Computed values

[rev-vdW-DF2] Zr(CH3O)(MeCp)2(CH2) adsorbed on Al-terminated D023-ZrAl3(110): intra-adsorbate C–O bond length = 1.43 Å